| Formula | Case | Functional | Remark | Initial-state contribution to the O 1s binding energy shift from the average over O atoms in the defect-free film [eV] | ΔE<sub>B</sub>(O 1s, initial state) with respect to the same site in the defect-free cell [eV] |
|---|---|---|---|---|---|
| amorphous InGaZnO4 of low density (5.53 g/cm³) | O atom (bonded to 3 In and 1 Zn; 3.10 Å from the defect) at an O vacancy holding two H (charge +2; as one H on metal and a hydroxyl; the missing O was bonded to 2 In, 1 Ga and 1 Zn; nearest metals Ga at 1.7 Å, Zn at 2.0 Å, In at 2.6 Å, In at 2.9 Å and Ga at 3.1 Å) | DFT-r2SCAN | not checked against measurements; a learned potential made the glass; without the cell's charged background, about 0.2 eV higher per unit of positive charge; with the core hole its sign may differ | 0.01 | -0.04 |